Calculated properties

Formula, Symmetry, System, Functional, Remark, Result
AuCu3-type YIn3, -, biaxially strained by +0.5% in the (001) plane, PBEsol, -, density of states N(E) averaged over approximately E_F ± 0.2 eV 0.443 states/eV per atom; average Fermi velocity 7.263 10⁵ m/s; isotropically averaged Drude plasma energy 6.403 eV; intraband plasma energy for polarisation parallel to the basal plane 6.318 eV; intraband plasma energy for polarisation parallel to the c axis 6.570 eV; directionally averaged resistivity–mean free path product 10.97 10⁻¹⁶ Ω m²
MoZrTiN3, I4mm, -, PBE, doubtful: it includes the strain energy of another functional's geometry, enthalpy of formation -1.17 eV/atom
Ti2NbCN2, I4mm, on the lattice of Zr2NbCN2, r2SCAN, -, avg. NN distance r_NN 2.165 Å; average of the 6 shortest interatomic distances from the Ti site 2.280 Å
TiWMoAl, F-43m, -, r2SCAN, -, volume 15.5 Å^3/atom